Calculated properties

Within r2SCAN, Fr3CuAg2Sb2 (No. 12) is found to have a mean atomic volume of 38.6 A^3/atom.
A (10-10)-oriented surface of Sc3Cu4Si2 (No. 189) (d_slab = 21.9 Å) was studied in vdW-DF2 (remark: doubtful: it includes the strain energy of another functional's geometry), where its surface formation energy equals 1.39 J m⁻².
Within HSEsol, the (001) surface of CdHg2SeO6 (P-1) (13.9 Å film) (remark: doubtful: it includes the strain energy of another functional's geometry) is found to have a surface formation energy of 0.27 J m⁻².
Within PBEsol, Cs2HfBr2Cl3I (No. 42) is found to have a ΔH_f of -1.89 eV per atom.